Compound & Symmetry & System & Theory & Remark & Surface energy [J/m2] \\
\hline
KNa5As2 & Immm & (001) surface & r²SCAN+rVV10 & may be polar & 0.46 \\